Computed values

Q: What does HSE12s give for a (001) slab of monoclinic Sr2ZnO3 (C2/c) (5.9 Å film)?
A: The E_vac − E_VBM is 5.43 eV.

Q: What does HSE06 give for a (100) slab of monoclinic Zn2SiF8 (C2/m) (8.7 Å film)?
A: The electron affinity χ is 3.45 eV.

Task: estimate the PBEsol result for a v_Rh⁰ center (5-fold site) in tetragonal LaRh2P2 (I4/mmm) (30-atom cell, from the pure elements).
Answer: formation energy 2.37 eV

Task: estimate the r2SCAN result for an Al_Ge center (next to 4 Sn) in tetragonal SnGe2 (I-4m2) (1 in 20).
Answer: a 4.225 Å, c-axis length 18.05 Å, average distance from the dopant site to its 4 nearest neighbors 2.628 Å and volume change per atom 0.253 %